Mn2InGaO6 [R3]
functional: r²SCAN+U shifted to the HSE06 gap
long-wavelength index of refraction: 2.52
optical permittivity ε_opt: 6.35
refractive index at 589 nm: 3.67
birefringence in the long-wavelength limit: 0.001
double refraction for 589 nm light: 0.408
threshold energy for direct absorption of 1 per micrometer: 1.85 eV

TaC₂H₆TeCl₅ [Cmc2₁, #36]
functional: r²SCAN+rVV10
enthalpy of formation: -0.7 eV atom⁻¹

Ba-Ag-Ga compound Ba₂AgGa₇ [P-4m2, #115]
functional: DFT (r2SCAN)
compression modulus: 54 GPa

Rb₂GeW₃O₁₂ [C2, #5]
functional: r²SCAN shifted to the HSE06 gap
long-wavelength index of refraction: 2.03
optical permittivity ε_opt: 4.13
refractive index at 589 nm: 2.09
birefringence in the long-wavelength limit: 0.079
double refraction for 589 nm light: 0.089
Abbe number Vd: 23